Calculated properties

According to r²SCAN+D4, Al3BAs4 (space group P-43m, no. 215) has a lowest zone-centre optic mode frequency (negative when imaginary) of 113.1 cm^-1 and a mean clamped-ion dielectric constant of 9.336.
According to PBEsol, stannite Cu2CdSiTe4 (pressure: 2 GPa) has a lowest zone-centre optic mode frequency (negative when imaginary) of 37.29 cm^-1.
At the PBEsol level, Cu2GaInO4 (space group P-3m1) shows a lowest zone-centre optic mode frequency (negative when imaginary) of 41.26 cm^-1.
At the SevenNet-l3i5 (machine-learned potential) level, Mg2CdZnO4 (space group P4/mmm, no. 123) (+1.5% (001) biaxial strain) shows a lowest zone-centre optic mode frequency (negative when imaginary) of 81.34 cm^-1.
At the MACE-MPA-0 (machine-learned potential) level, W6IrPt (space group P4/mmm, no. 123) shows a lowest zone-centre optic mode frequency (negative when imaginary) of 56.06 cm^-1.
According to PET-OMat-S (machine-learned potential), CrCo2 (space group I4/mmm, no. 139) has a lowest zone-centre optic mode frequency (negative when imaginary) of 180.0 cm^-1.
At the r2SCAN level, BaSrTi2O6 (space group Amm2, no. 38) (+2.4% (001) biaxial strain) shows a lowest zone-centre optic mode frequency (negative when imaginary) of -209.8 cm^-1.
At the PET-OMat-S (machine-learned potential) level, GaAlSbBi (space group P3m1, no. 156) (+1.5% (0001) biaxial strain) shows a lowest zone-centre optic mode frequency (negative when imaginary) of 35.72 cm^-1.
At the PET-OMat-S+D3(BJ) (machine-learned potential) level, Hg2ZnS3 (space group I-4m2, no. 119) shows a lowest zone-centre optic mode frequency (negative when imaginary) of 20.55 cm^-1.
According to PBE, HfTiO4 (space group I-4m2, no. 119) (-0.75% (001) biaxial strain) has a lowest zone-centre optic mode frequency (negative when imaginary) of -107.0 cm^-1, a mean clamped-ion dielectric constant of 5.364, a directionally averaged long-wavelength refractive index of 2.316 and a refractive index difference ne − no of -0.148. Experiment gives HfTiO4 (orthorhombic, Pbcn) a refractive index of 2.2 (film, at 550 nm, annealed, XPS Hf:Ti 0.38:0.62).
According to CHGNet 0.3.0+D3(BJ) (machine-learned potential), tetragonal rutile SnO2 ([001] axis strained uniaxially by +0.75%) has a lowest zone-centre optic mode frequency (negative when imaginary) of 83.97 cm^-1.
According to PBEsol, a free-standing 2D crystal of TaWS4 (biaxial strain ε∥ = +1.5%) has a lowest zone-centre optic mode frequency (negative when imaginary) of 112.2 cm^-1.
At the PBE level, HfO2 (space group Pa-3, no. 205) shows a lowest zone-centre optic mode frequency (negative when imaginary) of -126.3 cm^-1.
According to r2SCAN, rock-salt ZrN (space group Fm-3m) (-1.2% biaxial strain in the (001) plane) has a lowest zone-centre optic mode frequency (negative when imaginary) of 474.5 cm^-1.
According to PBEsol, C11b WSi2 (-1% (100) biaxial strain) has a lowest zone-centre optic mode frequency (negative when imaginary) of 269.0 cm^-1.
At the GFN1-xTB (tight binding) level, Ge7C (space group P3m1, no. 156) shows a lowest zone-centre optic mode frequency (negative when imaginary) of 23.52 cm^-1.
According to r2SCAN, Nb2CAl MAX phase (space group P63/mmc, no. 194) has a lowest zone-centre optic mode frequency (negative when imaginary) of 85.52 cm^-1.
At the PBEsol level, K4PtNiH4 (space group P4/mmm, no. 123) (under uniaxial strain of -3% in the [110] direction, other dimensions fixed) shows a lowest zone-centre optic mode frequency (negative when imaginary) of 31.72 cm^-1.
According to r2SCAN, kotulskite (PdTe) (space group P63/mmc, no. 194) has a lowest zone-centre optic mode frequency (negative when imaginary) of 72.99 cm^-1.
At the SevenNet-0 (machine-learned potential) level, Hg2BiI (space group P3m1, no. 156) shows a lowest zone-centre optic mode frequency (negative when imaginary) of 15.90 cm^-1.
According to SevenNet-l3i5 (machine-learned potential), SiZrO4 (space group I-4m2, no. 119) (-3.6% (001) biaxial strain) has a lowest zone-centre optic mode frequency (negative when imaginary) of 131.7 cm^-1.
According to PBEsol, Ti4PdPt3Si4 (space group P-43m, no. 215) has a lowest zone-centre optic mode frequency (negative when imaginary) of 115.8 cm^-1 and a refractive index difference ne − no of 0.000.
At the GFN1-xTB (tight binding) level, wurtzite InP (applied [11-20]–[1-100] shear of +6.75%) shows a lowest zone-centre optic mode frequency (negative when imaginary) of 45.00 cm^-1.
At the SevenNet-l3i5+D3(BJ) (machine-learned potential) level, a sheet of ZrNBr (+1% biaxial strain in its plane) shows a lowest zone-centre optic mode frequency (negative when imaginary) of 39.21 cm^-1.
According to PBEsol, GaAlPSb (space group R3m, no. 160) (-3% (10-10) biaxial strain) has a lowest zone-centre optic mode frequency (negative when imaginary) of 51.15 cm^-1.
At the GFN1-xTB (tight binding) level, Ga5AlN6 (space group Cm, no. 8) shows a lowest zone-centre optic mode frequency (negative when imaginary) of 86.51 cm^-1.
At the PBE level, SiGe (space group Amm2, no. 38) (+2.4% (100) biaxial strain, out-of-plane dimension fixed) shows a lowest zone-centre optic mode frequency (negative when imaginary) of 79.79 cm^-1.
At the MACE-MPA-0 (machine-learned potential) level, rock-salt CsBr (space group Fm-3m, no. 225) (-4.5% (001) biaxial strain) shows a lowest zone-centre optic mode frequency (negative when imaginary) of 57.73 cm^-1.
According to PET-OMAD-S (machine-learned potential), WTiO4 (space group Cmmm, no. 65) has a lowest zone-centre optic mode frequency (negative when imaginary) of 75.87 cm^-1.
At the PBE level, Ge3Si (space group R3m, no. 160) (applied [0001]–[11-20] shear of +1.2%) shows a lowest zone-centre optic mode frequency (negative when imaginary) of 68.60 cm^-1.
According to PET-OMAD-S+D3(BJ) (machine-learned potential), InGa3TeSe3 (space group P3m1) has a lowest zone-centre optic mode frequency (negative when imaginary) of 22.33 cm^-1.
According to PBE, PbZrO2Se (space group P4/mmm) (at 2.5 GPa) has a lowest zone-centre optic mode frequency (negative when imaginary) of -145.3 cm^-1.